First-principles data

Mo2BC (Cmcm)
functional: r2SCAN+D4
elastic stiffness c33: 599 GPa
elastic stiffness c44: 183 GPa
elastic stiffness c66: 188 GPa

orthorhombic OsB2
functional: vdW-DF3-opt2
elastic stiffness c33: 765 GPa
elastic stiffness c44: 195 GPa
elastic stiffness c66: 192 GPa

Mn2BaP2 (I4/mmm)
functional: r2SCAN+D4
elastic stiffness c33: 92.8 GPa
elastic stiffness c44: 30.6 GPa
elastic stiffness c66: 42.9 GPa

alpha-InCuSe2
functional: SCAN
elastic stiffness c33: 81.3 GPa
elastic stiffness c44: 33.9 GPa
elastic stiffness c66: 33.4 GPa

GaSb
functional: revPBE
elastic stiffness c33: 68.4 GPa
elastic stiffness c44: 35.6 GPa
elastic stiffness c66: 35.6 GPa
experimental value: C44 44.8 GPa (302 K, ultrasonic pulse-echo)

CsSCN (Pnma)
functional: r2SCAN+rVV10
elastic stiffness c33: 33.9 GPa
elastic stiffness c44: 3.3 GPa
elastic stiffness c66: 4.1 GPa

perovskite OsNaO3
functional: r2SCANh
elastic stiffness c33: 280 GPa
elastic stiffness c44: 77.1 GPa
elastic stiffness c66: 83.1 GPa

3C-SiC (F-43m)
functional: r2SCAN+rVV10
elastic stiffness c33: 414 GPa
elastic stiffness c44: 262 GPa
elastic stiffness c66: 262 GPa
experimental value: C44 256 GPa (cubic)